Computed values

Compound  Symmetry  System  Theory  Distance from tantalum to the furthest atom in its first coordination sphere [Å]  Strain component in the direction normal to (001) [%]
Ta₃VO₁₀  No. 6  (001)-plane biaxial strain: +3.6%  DFT (LDA)  2.176  -2.659